DFT results

Q: What does r2SCAN give for strontium metaphosphate in #14?
A: The 44 component of the elastic stiffness tensor in Voigt notation is 36.0 GPa, the 55 component of the elastic stiffness tensor in Voigt notation is 19.6 GPa, the 66 component of the elastic stiffness tensor in Voigt notation is 22.6 GPa, the 15 component of the elastic stiffness tensor in Voigt notation is -1.2 GPa, the 25 component of the elastic stiffness tensor in Voigt notation is -2.1 GPa and the 35 component of the elastic stiffness tensor in Voigt notation is 0.7 GPa.

Q: What does r2SCAN give for Sc4Pd2AgAu in #166?
A: The 11 component of the elastic stiffness tensor in Voigt notation is 158 GPa, the 12 component of the elastic stiffness tensor in Voigt notation is 90.0 GPa, the 13 component of the elastic stiffness tensor in Voigt notation is 86.8 GPa, the 33 component of the elastic stiffness tensor in Voigt notation is 159 GPa, the 44 component of the elastic stiffness tensor in Voigt notation is 29.6 GPa and the 14 component of the elastic stiffness tensor in Voigt notation is -4.5 GPa.

Task: estimate the r2SCAN result for ordered SrMg0.2Zn0.8 in #123.
Answer: 11 component of the elastic stiffness tensor in Voigt notation 44.9 GPa, 12 component of the elastic stiffness tensor in Voigt notation 16.6 GPa, 13 component of the elastic stiffness tensor in Voigt notation 18.0 GPa, 33 component of the elastic stiffness tensor in Voigt notation 39.7 GPa, 44 component of the elastic stiffness tensor in Voigt notation 21.5 GPa and 66 component of the elastic stiffness tensor in Voigt notation 20.6 GPa

Q: What does r2SCAN+rVV10 give for Sr2NiGa in #160?
A: The 11 component of the elastic stiffness tensor in Voigt notation is 45.0 GPa, the 12 component of the elastic stiffness tensor in Voigt notation is 33.3 GPa, the 13 component of the elastic stiffness tensor in Voigt notation is 12.9 GPa, the 33 component of the elastic stiffness tensor in Voigt notation is 35.5 GPa, the 44 component of the elastic stiffness tensor in Voigt notation is 4.8 GPa and the 14 component of the elastic stiffness tensor in Voigt notation is 1.9 GPa.

Q: What does r2SCAN+rVV10 give for Ag2BiAlSe4 in #31?
A: The 11 component of the elastic stiffness tensor in Voigt notation is 101 GPa, the 12 component of the elastic stiffness tensor in Voigt notation is 46.1 GPa, the 13 component of the elastic stiffness tensor in Voigt notation is 45.1 GPa, the 22 component of the elastic stiffness tensor in Voigt notation is 44.7 GPa, the 23 component of the elastic stiffness tensor in Voigt notation is 22.0 GPa and the 33 component of the elastic stiffness tensor in Voigt notation is 58.7 GPa.

Q: What does r2SCAN give for Sr3NF3 in Pm-3m?
A: The 11 component of the elastic stiffness tensor in Voigt notation is 142 GPa, the 12 component of the elastic stiffness tensor in Voigt notation is 25.9 GPa and the 44 component of the elastic stiffness tensor in Voigt notation is 33.7 GPa.

Task: estimate the r2SCAN result for MgNi6ZnN2 in #225.
Answer: 11 component of the elastic stiffness tensor in Voigt notation 345 GPa, 12 component of the elastic stiffness tensor in Voigt notation 131 GPa and 44 component of the elastic stiffness tensor in Voigt notation 55.4 GPa

Q: What does r2SCAN give for lithium terbium tetraphosphate in #15?
A: The 46 component of the elastic stiffness tensor in Voigt notation is 4.1 GPa.

Task: estimate the r2SCAN+rVV10 result for orthorhombic SiP2 in Pnma.
Answer: 11 component of the elastic stiffness tensor in Voigt notation 50.5 GPa, 12 component of the elastic stiffness tensor in Voigt notation 17.2 GPa, 13 component of the elastic stiffness tensor in Voigt notation 12.9 GPa, 22 component of the elastic stiffness tensor in Voigt notation 184 GPa, 23 component of the elastic stiffness tensor in Voigt notation 8.1 GPa and 33 component of the elastic stiffness tensor in Voigt notation 36.3 GPa

Q: What does r2SCAN give for Sc2AuS in #63?
A: The 44 component of the elastic stiffness tensor in Voigt notation is 57.0 GPa, the 55 component of the elastic stiffness tensor in Voigt notation is 78.0 GPa and the 66 component of the elastic stiffness tensor in Voigt notation is 32.1 GPa.

Task: estimate the r2SCAN+rVV10 result for CaBi2Se4 in #166.
Answer: 11 component of the elastic stiffness tensor in Voigt notation 86.2 GPa, 12 component of the elastic stiffness tensor in Voigt notation 24.4 GPa, 13 component of the elastic stiffness tensor in Voigt notation 21.3 GPa, 33 component of the elastic stiffness tensor in Voigt notation 42.0 GPa, 44 component of the elastic stiffness tensor in Voigt notation 21.2 GPa and 14 component of the elastic stiffness tensor in Voigt notation 9.8 GPa

Q: What does r2SCAN+rVV10 give for Zn(H2PO4)2·2H2O in #14?
A: The 44 component of the elastic stiffness tensor in Voigt notation is 35.0 GPa, the 55 component of the elastic stiffness tensor in Voigt notation is 24.5 GPa, the 66 component of the elastic stiffness tensor in Voigt notation is 25.8 GPa, the 15 component of the elastic stiffness tensor in Voigt notation is -13.7 GPa, the 25 component of the elastic stiffness tensor in Voigt notation is -4.6 GPa and the 35 component of the elastic stiffness tensor in Voigt notation is -18.3 GPa.